First-principles data

Formula & Space group & System & Method & Remark & Result \\
\hline
monoclinic Sn$_6$AgAu$_2$Pd$_3$ & C2/m & Cd$_\text{Sn}$ defect (next to 2 Ag, 1 Au and 3 Pd), 1 out of 18 & r²SCAN & - & lattice parameter a 13.40 Å; b-axis lattice constant 4.181 Å; cell parameter along the c axis 9.167 Å; mean dopant-site bond length (CN = 6) 2.823 Å; relative variation of the volume per atom -0.321 % \\
tetragonal CdLiCsTe$_2$ & I$\bar{4}$m2 & (100) surface plane, d$_{slab}$ = 9.2 Å & HSE06 & - & ionization energy 5.34 eV \\
Ba2MgUO6 & Fm-3m & K substituting for Ba, 1 in 8 & r²SCAN & - & theoretical largest E$_g$ near the Fermi energy 2.332 eV; theoretical HOMO-LUMO gap 0.000 eV \\
tetragonal Ni$_4$LaSi$_2$ & I4/mcm & (101) surface plane, d$_{slab}$ = 7.7 Å & HSE06 & doubtful: it includes the strain energy of another functional's geometry & specific surface energy 1.62 J/m2 \\
trigonal Hf$_2$S & P$\bar{3}$m1 & - & PET-OMat-S (machine-learned potential) & - & volume per atom 19.4 Å³ per atom \\
Ru2Ge3 & P-4c2 & Zn substituting for Ge (5-fold site), 1 in 24 & mBEEF & doubtful: it includes the strain energy of another functional's geometry & energy of substitution 1.54 eV \\
hexagonal AuMn$_4$C$_2$As & P$\bar{6}$m2 & - & r²SCAN+rVV10 & - & net spin moment 1.27 μB per atom \\
cubic ZnFe$_4$Ti & F$\bar{4}$3m & Mg$_\text{Zn}$ defect, 1 out of 4 & r²SCAN & doubtful & lattice parameter a 6.794 Å; mean dopant-site bond length (CN = 16) 2.865 Å; relative variation of the volume per atom 1.374 % \\
ScNaK$_2$F$_6$ & - & (100)-oriented film, approx. thickness 12 Å, Br instead of the outermost F & HISS & - & ionization energy 8.55 eV \\
orthorhombic HgCd$_4$SeTe$_4$ & Imm2 & - & PET-MAD-S 1.6 (machine-learned potential) & - & formation energy per atom -0.53 eV atom⁻¹ \\
hexagonal Al$_5$W & P6$_3$22 & Pd$_\text{Al}$ defect (site 3 of 3), 1 out of 30 & r²SCAN & - & energy of substitution -0.66 eV \\
full-Heusler FeCo$_2$Si & - & Sb$_\text{Co}$ defect, 1 out of 16 & r²SCAN & - & density of electronic states g(E) within roughly 0.4 eV on either side of the Fermi level 0.535 states/eV per atom; near-E$_F$ spin polarization -48.25 %; largest atomic spin magnetic moment 3.158 Bohr magnetons \\
Ti2Zn3Al3 & Pmmm & - & AM05 & doubtful: the average over energy may be far from the value at the Fermi level itself, and can even change the other way & density of electronic states g(E) within roughly 0.4 eV on either side of the Fermi level 0.360 states/eV per atom \\
tetragonal BeMgSe$_2$ & I$\bar{4}$2d & - & PBEsol & - & hole effective mass m$_h$* harmonically averaged over directions 0.471 m_e; polycrystalline shear modulus in the Voigt-Reuss-Hill approximation 26.92 GPa; modulus of elasticity (Hill average) 70.50 GPa; elastic tensor component C$_{11}$ 93.83 GPa; elastic tensor component C$_{12}$ 48.43 GPa \\
zircon-type CeSiO$_4$ & - & (110) surface plane, d$_{slab}$ = 9.9 Å & HSE06 & - & ionization energy 8.48 eV \\
rhombohedral Al$_4$InP$_3$Sb$_2$ & R3m & (11$\bar{2}$0) surface plane, d$_{slab}$ = 6.2 Å & sX-LDA & - & theoretical band-gap energy 0.55 eV \\
monoclinic ScNaAs$_2$O$_7$ & C2 & - & HSE06 & - & theoretical band-gap energy 5.81 eV \\
tetragonal RuHf$_2$Ge$_2$ & P4/mbm & (100) surface plane, d$_{slab}$ = 12.8 Å & PBEsol & - & specific surface energy 2.12 J/m2 \\
tetragonal NiBa$_2$N$_2$ & I4/mmm & (001) surface plane, d$_{slab}$ = 18.9 Å & PBEsol & - & vacuum work function 1.47 eV \\
trigonal Yb$_2$O$_2$S & P$\bar{3}$m1 & V$_\text{Yb}^{0}$ defect, 30-atom supercell & PBEsol & - & density of electronic states g(E) within roughly 0.4 eV on either side of the Fermi level 3.658 states/eV per atom \\
rhombohedral Ru$_2$Mo$_4$NbTi & R$\bar{3}$m & (11$\bar{2}$0) surface plane, d$_{slab}$ = 8.8 Å & HISS & doubtful: it includes the strain energy of another functional's geometry & specific surface energy 2.79 J/m2 \\
cubic MgBa$_2$H$_6$ & Fm$\bar{3}$m & (111) surface plane, d$_{slab}$ = 18.4 Å & HSE06 & - & theoretical band-gap energy 3.51 eV \\
tetragonal AuBa$_2$ & I4/mcm & - & PBEsol & - & formation energy per atom -0.45 eV atom⁻¹ \\
tetragonal Mg$_4$BaGe$_3$ & P4/mmm & Ge$_\text{i}^{0}$ defect, 32-atom supercell & optB88-vdW & - & density of electronic states g(E) within roughly 0.4 eV on either side of the Fermi level 0.225 states/eV per atom \\